DFT results

Task: estimate the DFT-r2SCAN result for Ga_Si–Mg_Si in 4H-silicon carbide (in its lowest form at each charge) (remark: the pair may not be bound; not checked against measurements).
Answer: relaxation volume (charge -2, Fermi level at the valence band top) 12.2 Å³, relaxation volume (charge -2, Fermi level at the conduction band bottom) 11.5 Å³, slope of the formation energy with tensile biaxial strain in the (001) plane (charge -2, Fermi level at the valence band top) -321 meV/%, slope of the formation energy with tensile strain under uniaxial stress along [100] (charge -2, Fermi level at the valence band top, minimum over orientations) -133 meV/% and slope of the formation energy with tensile strain under uniaxial stress along [100] (charge -2, Fermi level at the valence band top, maximum over orientations) -126 meV/%